Calculated properties

* Ba$_{2}$SiSe$_{2}$S$_{2}$ (P2$_{1}$/m): HSE E$_{mix}$ (ref. Ba$_{2}$SiSe$_{4}$ and Ba$_{2}$SiS$_{4}$, both P21/m) 21.77 meV per atom
* Ba$_{2}$SiSe$_{3}$S (P2$_{1}$): GGA-PBEsol E$_{mix}$ (ref. Ba$_{2}$SiSe$_{4}$ and Ba$_{2}$SiS$_{4}$, both P21/m) -4.484 meV per atom, hole conductivity effective mass (directional harmonic mean) 0.621 m_e